DFT results

| compound | symmetry | case | theory | remark | isotropic hf interaction constant a of ⁶⁹Ga [MHz] | ⁶⁹Ga anisotropic hyperfine parameter b (A∥ = a + 2b) [MHz] |
|---|---|---|---|---|---|---|
| β-Ga2O3 | C2/m | Mg on Ga's site next to interstitial Ga, charge +1, spin 1/2, on the Ga site with 6 O at a mean 2.00 Å, about C1 symmetry, nucleus: Ga with 4 O at 1.82 to 2.02 Å and 1 Ga at 2.48 Å, part of the defect, 2.48 Å from the atom with the most spin | HSE06 hybrid DFT | this charge is never the stable one; the isotropic part lacks core polarization | 752 | 47.3 |